HISS gives interstitial H near the interface of Al2O3 on Si(001) (0.8 Å into the amorphous Al2O3 from interface 2, the lower (001) face of Si against Al2O3, bonded to 1 O at charge +1, bonded to 1 Si at charge -1) (remark: one site in one model; one charge is only metastable; the defect moves or rebonds away from this site; its depth differs with its charge; the same calculation in HSE06 missed its lab check) a Fermi energy relative to the Si VBM at which charge states 0 and -1 are equally stable of -0.70 eV. r2SCAN with a full core hole gives an O atom (of a hydroxyl; neighbours Zn at 1.97 Å (which has 4 O), In at 2.14 Å (5 O), In at 2.55 Å (6 O); H at 0.974 Å; 0.97 Å from the defect) at interstitial H (charge +1; as a hydroxyl; nearest metals Zn at 2.3 Å, Ga at 2.6 Å, In at 2.6 Å, In at 2.7 Å and Ga at 2.9 Å) in a-In–Ga–Zn–O with cation ratio In:Ga:Zn = 2:3:1 (remark: such values missed their lab check; a learned potential made the glass) an E_onset(with defect) − E_onset(without defect) for the same atom's O K-edge absorption of 2.57 eV and an E_centroid(with defect) − E_centroid(without defect) for the same atom's O K-edge absorption of 1.12 eV. r2SCAN+rVV10//rev-vdW-DF2 gives Si3H8 adsorbed on Si-terminated CoSi2(111) precovered with 4.0 (Cp) per nm² (surface cell area 1.49 nm²) (remark: the same calculation in rev-vdW-DF2 missed its lab check on clean surfaces; the layer has a lower arrangement that the search missed; the clean surface's cell may differ in width) an adsorption energy relative to that on the clean surface (positive = destabilized) of -0.19 eV. DD-RSH-CAM gives a Pd-on-Bi substitution in tellurobismuthite (bismuth telluride) (remark: a charge may not be stable; unreliable, as a larger cell changes the relaxation energy greatly; this method missed its lab check on levels) a relaxation energy E_rel (electron capture, initial charge 0) of 0.32 eV and an average phonon energy for electron capture in charge state 0 of 9 meV. r2SCAN+rVV10//rev-vdW-DF2 predicts that SiH2Cl on EtCp-precovered (1.9 nm⁻²) Co/Si-terminated CoSi(100) (surface cell area 1.56 nm²) (remark: the same calculation in rev-vdW-DF2 missed its lab check on clean surfaces; the slab's lower magnetic state isn't used) has a formation energy w.r.t. SiH4(g) + HCl(g) + H2(g) of -2.42 eV. r2SCAN+rVV10 gives the reaction Si-C + H2S → Si-SH + H-C of one molecule with one Si-C bond in a-SiC:H with 42 at.% H (modeled as Si40C44H60) (one representative 1.88 Å Si–C bond, attacked Si bonded to 4 C, leaving C bonded to 2 H and 2 Si at 107°, 108° and 111° to the bond, product state) (remark: the glass is a bond-switching model) a Si–C distance (attacked atom to leaving atom) of 3.39 angstrom, a Si–S distance (attacked atom to the molecule's S) of 2.14 angstrom, a S(molecule)–H(transferred) distance of 2.74 angstrom and a distance between the leaving-group carbon and the transferring hydrogen of 1.08 angstrom. LAK on r2SCAN geometries gives a Zn atom (bonded to 4 O; 3.54 Å from the defect) at an O vacancy with one H 2.4 Å away (charge -1; as H on metal; the missing O was bonded to 1 Ga and 3 Zn; the metals nearest to the vacant site are Zn at 1.6 Å, Ga at 1.8 Å, Zn at 2.0 Å, Zn at 2.5 Å and Zn at 3.5 Å) in amorphous Ga-Zn mixed oxide with a molar Ga-to-Zn ratio of 1:2 (remark: such values missed their lab check; a learned potential made the glass; metals trap two of the electrons, and in HSE06 such forms are almost never as stable as charge +1) a ⁶⁷Zn quadrupole coupling constant (C_Q) of -20.6 MHz. RPBE + defect scattering theory gives a C interstitial defect neighboring a vacancy on the Cu sublattice in Cu-Al compound Cu3Al [Pmmn] (Cu vacancy at the 4e site, setting with a < b) (remark: not checked against measurements) a direction-averaged residual resistivity per atomic percent in the dilute limit of 12.1 μΩ cm per at.%.